Calculated properties

Within RPBE on r2SCAN geometries, Ti on Ni's site in amorphous Ni55W45 (mean over sites) (remark: not checked against measurements; a learned potential made the glass; only 1 site gave a value; sites were chosen for an easy hop of the host's atom) is found to have a migration barrier into a neighboring Ni vacancy of 0.06 eV.
Hf at an Ni site in a-Ni50Zr50 (averaged over sites) was studied in PBEsol on r2SCAN geometries (remark: not checked against measurements; a learned potential made the glass; only 1 site gave a value; sites were chosen for an easy hop of the host's atom), where its migration barrier into a neighboring Ni vacancy equals 0.12 eV.
Au at an Ni site in a-Ni55W45 (averaged over sites) was studied in RPBE on r2SCAN geometries (remark: not checked against measurements; a learned potential made the glass; some hops end in hardly any well; only 1 site gave a value; sites were chosen for an easy hop of the host's atom), where its migration barrier into a neighboring Ni vacancy equals 1.65 eV.